Simulation summary

Compound; Space group; Theory; Atomic volume [Å3/atom]
tetragonal hafnium zinc antimonide Hf₂ZnSb₃; P4̄m2; r2SCAN; 22.1